Computed values

| Crystal | Symmetry | Functional | Result |
|---|---|---|---|
| CaHgSn2(SO4)6 | R3 | r2SCANh | net magnetic moment 0.0 μB/atom |
| RbScO2 | P63/mmc | HSE06 hybrid DFT | calculated least direct gap 5.55 eV; calculated band gap with spin-orbit coupling 5.08 eV; density 4.61 g/cm³; energy above competing phases 15 meV/atom |